First-principles data

boron segregated at the Ru(0001)∥TiN(001) coincidence interface, Ru-site substitutional solute 1.3 Å off the interface plane, 1 solute per 1.01 nm², 16:11 surface-cell ratio, 4.3° in-plane rotation, TiN under 3.1% and -0.2% strain / r²SCAN (remark: not checked against measurements; an idealized interface, with no sites tried inside the TiN) / segregation energy from an interstitial site in bulk Ru (negative if bound): -1.37 eV